- Pd7Au2 (space group P-31m): SevenNet-l3i5 (machine-learned potential) bulk modulus 160 GPa
- FeCo$_2$Ir$_2$ZnGa$_2$ (space group Fmm2): MACE-MPA-0 (machine-learned potential) bulk modulus 193 GPa
- FePt2Mn (space group Pmmm): DFT (r2SCAN) (remark: not the ground state) bulk modulus 196 GPa
- Ti$_3$WCo$_2$Ge$_3$ (space group Amm2): SevenNet-l3i5 (machine-learned potential) bulk modulus 173 GPa
- Ca2ScAg4Ge3 (space group P-4m2), on the lattice of Ca2ScPd4Ge3: MACE-MPA-0 (machine-learned potential) bulk modulus 97 GPa
- AuS (gold monosulfide) (space group C2/m): DFT (LDA) (remark: doubtful: it relaxed to a cell whose proportions differ from the given one's by over 8%) bulk modulus 46 GPa
- Cu$_{12}$Zn$_3$Sn (space group P4/mmm): PET-OMAD-S (machine-learned potential) bulk modulus 132 GPa
- Al$_5$Zn (space group Pmma): MACE-MPA-0 (machine-learned potential) bulk modulus 74 GPa
- Cs$_2$Ag$_2$ZrSe$_4$ (space group C2): PET-MAD-S 1.6+D3(BJ) (machine-learned potential) bulk modulus 23 GPa
- CsCl-type titanium aluminide: hybrid DFT (HSE06) (remark: doubtful: the cell is unstable against strain in DFT) bulk modulus 123 GPa [observed: TiAl (γ, P4/mmm): bulk modulus 111 GPa]
- Cs$_2$NaP (space group P6$_3$/mmc): vdW-DF3-opt2 bulk modulus 12 GPa
- Au$_8$Li (space group I4/mmm), at the lattice parameters of Pt$_8$Li: MACE-MPA-0 (machine-learned potential) bulk modulus 280 GPa
- Pt$_2$GeSi$_2$ (space group P6$_3$/mmc): MACE-MPA-0 (machine-learned potential) bulk modulus 156 GPa
- Cs$_2$TiClBr$_5$ (space group I4mm): PET-MAD-S 1.6 (machine-learned potential) bulk modulus 12 GPa
- Mo$_2$SSe$_3$ (space group P3m1): rev-vdW-DF2 bulk modulus 52 GPa
- LaCu$_4$Sn$_2$ (space group I4/mcm), at the lattice parameters of SrCu$_4$Sn$_2$: DFT (r2SCAN) bulk modulus 91 GPa
- Sr$_2$WO$_4$ (space group I4/mmm): MACE-MPA-0 (machine-learned potential) bulk modulus 120 GPa
- AuIn$_3$P$_2$Te$_2$ (space group P$\bar{4}$m2): SevenNet-l3i5 (machine-learned potential) bulk modulus 46 GPa
- Ga$_6$P$_2$AsSb$_3$ (space group P3m1): DFT (r2SCAN) bulk modulus 63 GPa
- Sc$_2$SbBi (space group R$\bar{3}$m): DFT (r2SCAN) bulk modulus 67 GPa
- Pd$_5$CuCd$_4$ (space group P4/mmm): PET-OMat-S (machine-learned potential) bulk modulus 116 GPa
- In$_4$Al$_3$Sb$_4$As$_3$ (space group Imm2): PET-OMat-S (machine-learned potential) bulk modulus 47 GPa
- In$_2$BiP (space group P$\bar{4}$m2): DFT (PBEsol) bulk modulus 47 GPa
- Mg2SnTe4 (space group I-42m): hybrid DFT (HSE06) bulk modulus 20 GPa
- BaLaMnO$_4$ (space group I4mm): PET-OMat-S (machine-learned potential) bulk modulus 97 GPa
- MgAsF$_5$ (space group Immm): DFT (PBEsol) (remark: doubtful: the cell is unstable against strain in DFT) bulk modulus 78 GPa
- Ba$_2$CaSb$_2$ (space group P$\bar{3}$m1): PET-OMat-S (machine-learned potential) bulk modulus 26 GPa
- K4Na2PBi (space group P-6m2): DFT (r2SCAN) bulk modulus 16 GPa
- Sc$_2$MnIr$_2$NiAl$_2$ (space group P$\bar{4}$m2): DFT (r2SCAN) (remark: doubtful) bulk modulus 151 GPa
- Ti$_2$RuNiP$_2$ (space group I$\bar{4}$2d): MACE-MPA-0 (machine-learned potential) bulk modulus 176 GPa
- Al$_3$ScO$_6$ (space group R$\bar{3}$): MACE-MPA-0 (machine-learned potential) bulk modulus 188 GPa
- Fe3PtNi4 (space group C2/m): DFT (PBEsol) bulk modulus 220 GPa